Calculations on the reaction O-H* + Ru(EtCp)(dmpd) → O-Ru(dmpd)* + EtCpH (Ru(EtCp)(dmpd) = (2,4-dimethylpentadienyl)(ethylcyclopentadienyl)ruthenium) on amorphous Al2O3 with 7.2 OH per nm² (1.11 nm² cell, gas at 10 Pa) with transition-state theory on HSE06-D3(BJ)//r2SCAN+rVV10 (remark: r2SCAN+rVV10 missed its lab check on sticking probabilities; crowded by its periodic images; one patch of a glass that a learned potential made; the slab has a lower form) yield a log10 of the rate constant of the reaction from the adsorbed state in s⁻¹ (250 °C) of -5.4.

Calculations on the reaction HfCl4 → HfCl3* + Cl* at a full inhibitor layer of butanethiol (bound by BuSH → C4H9S* + ½ H2; 6.5 per nm²) on clean NiAl(110) (0.92 nm² slab cell, gas phase at 10 Pa) with transition-state theory on r2SCAN+rVV10 (remark: not checked against measurements; an inhibitor lifts off the surface, over an unknown barrier; from a constrained structure, not a true saddle; includes a rearrangement of the surface; its electronic state is in doubt; the final products' energy is unknown; the inhibitors move aside, over an unknown barrier; with estimated vibrations) yield a log10 of the net rate per site in s⁻¹, ignoring competing reactions (150 °C) of -34.1, a log10 of the net rate per site in s⁻¹, ignoring competing reactions (250 °C) of -27.6 and a log10 of the net rate per site in s⁻¹, ignoring competing reactions (350 °C) of -23.2.

Calculations on the reaction OH* + Si(nBu)(OH)3 → C4H11O3Si* + H2O (Si(nBu)(OH)3 = butyltrihydroxysilane) on a-SiO2 (4.1 OH/nm²) (1.45 nm² slab cell, gas phase at 10 Pa) with transition-state theory on ωB97M-V//r2SCAN+rVV10 (remark: r2SCAN+rVV10 missed its lab check on sticking probabilities; a higher saddle may lie on the way; one patch of a glass that a learned potential made; the adsorbed and transition states count from slightly different forms of the surface; the reference surface relaxed to a lower form; the slab has a lower form) yield a log10 of the rate constant of the reaction from the adsorbed state in s⁻¹ (250 °C) of -1.6.

Calculations on the reaction C2H3O2* + H2O → AcOH + OH* at a full inhibitor layer of acetic acid (bound by AcOH + OH* → C2H3O2* + H2O; 6.7 per nm²) on amorphous HfO2 with 6.7 OH per nm² (1.19 nm² cell) with rev-vdW-DF2//r2SCAN+rVV10 (remark: r2SCAN+rVV10 missed its lab check on layers' densities and losses; one patch of a glass that a learned potential made) yield a reaction energy (from the separated reactants to the adsorbed products) of 0.24 eV, a reaction energy (from the separated reactants to the separated products) of 0.87 eV and a desorption energy of the gaseous product of 0.63 eV.

Calculations on the reaction [C4H12NSi]* + MoCp2H2 → H* + [C4H12NSi]MoH(C5H5)2* (MoCp2H2 = bis(cyclopentadienyl)dihydridomolybdenum) at a full inhibitor layer of bis(dimethylamino)dimethylsilane (bound by SiMe2(NMe2)2 → SiC4H12N* + C2H6N*; 1.3 per nm²) on bare W(110) (1.48 nm² cell, gas at 10 Pa) with transition-state theory on rev-vdW-DF2//r2SCAN+rVV10 (remark: not checked against measurements; from a constrained structure, not a true saddle; with estimated vibrations) yield a log10 of the rate constant of the reaction from the adsorbed state in s⁻¹ (250 °C) of -12.6.

Calculations on the reaction Ru(tmm)(CO)3 → C7H5O3Ru* + H* (by C-H scission; Ru(tmm)(CO)3 = tricarbonyl(trimethylenemethane)ruthenium) at a full inhibitor layer of (tert-butyl)(dimethylamino)dimethylsilane (bound by SiMe2(tBu)(NMe2) → SiC8H20N* + ½ H2; 1.9 per nm²) on bare ruthenium(0001) (1.57 nm² slab cell, gas phase at 10 Pa) with transition-state theory on r2SCAN+rVV10 (remark: not checked against measurements; an unconfirmed saddle; assumes that the H is carried off; the inhibitors move aside, over an unknown barrier; with estimated vibrations) yield a log10 of the net rate per site in s⁻¹, ignoring competing reactions (150 °C) of -9.5, a log10 of the net rate per site in s⁻¹, ignoring competing reactions (250 °C) of -7.9 and a log10 of the net rate per site in s⁻¹, ignoring competing reactions (350 °C) of -6.8.

With transition-state theory on rev-vdW-DF2//r2SCAN+rVV10, we obtain for the reaction Si-H* + Si3H8 → Si-SiH2(SiH3)* + SiH4 on hydrogen-terminated silicon (110) surface with one H atom on each topmost Si (1.25 nm² slab cell, gas phase at 10 Pa) (remark: this method missed its lab check on sticking probabilities; with estimated vibrations) a log10 of the rate constant of the reaction from the adsorbed state in s⁻¹ (250 °C) of -10.7.

Calculations on the reaction [C8H18O3P]* + Ru(tmm)(CO)3 → [C8H18O3P]Ru(tmm)(CO)2* + CO (Ru(tmm)(CO)3 = tricarbonyl(trimethylenemethane)ruthenium) at a full inhibitor layer of octylphosphonic acid (bound by OctPO3H2 → PC8H18O3* + ½ H2; 5.0 per nm²) on clean TiN(100) (1.78 nm² surface unit cell) with optB88-vdW//r2SCAN+rVV10 (remark: not checked against measurements; from a constrained structure, not a true saddle) yield a transition-state energy (relative to the separated reactants) of 3.95 eV and an activation barrier (from the adsorbed state) of 4.49 eV.

Calculations on dicarbonyl(cyclopentadienyl)(ethyl)ruthenium adsorbed on a full inhibitor layer of butanethiol (bound by BuSH → C4H9S* + ½ H2; 6.1 per nm²) on bare copper(111) (1.48 nm² slab cell, gas phase at 10 Pa) with transition-state theory on optB88-vdW//r2SCAN+rVV10 (remark: not checked against measurements; with estimated vibrations) yield a log10 of the equilibrium fractional coverage by the intact molecule, ignoring reactions (250 °C) of -9.6.

Calculations on the reaction [O]* + Ru(tmm)(CO)3 → [O]Ru(tmm)(CO)2* + CO (Ru(tmm)(CO)3 = tricarbonyl(trimethylenemethane)ruthenium) at a full inhibitor layer of acetic acid (bound by AcOH → C2H3O* + O* + ½ H2; 3.9 per nm²), less one molecule per cell, on bare molybdenum(110) (1.54 nm² slab cell, gas phase at 10 Pa) with transition-state theory on rev-vdW-DF2//r2SCAN+rVV10 (remark: not checked against measurements; from a constrained structure, not a true saddle; the product can fall back, so it assumes a further step that takes 1 s; the top may be a constrained point on the way into the layer; with estimated vibrations) yield a log10 of the net rate per site in s⁻¹, ignoring competing reactions (150 °C) of -4.2, a log10 of the net rate per site in s⁻¹, ignoring competing reactions (250 °C) of -6.4 and a log10 of the net rate per site in s⁻¹, ignoring competing reactions (350 °C) of -6.1.

Calculations on the reaction Ru(EtCp)* + H2 → RuH* + EtCpH on hydroxylated monoclinic ZrO2(-111), with 4.5 bridging OH per nm², carrying the product of O-H* + Ru(EtCp)(dmpd) → O-Ru(EtCp)* + Hdmpd (1.33 nm² slab cell, gas phase at 10 Pa) with transition-state theory on r2SCAN+rVV10 (remark: not checked against measurements; a barrierless path may exist; from a constrained structure, not a true saddle; includes a rearrangement of the surface; with estimated vibrations) yield a log10 of the prefactor of the reaction from the adsorbed state in s⁻¹ (250 °C) of 12.0 and a log10 of the rate constant of the reaction from the adsorbed state in s⁻¹ (250 °C) of 11.0.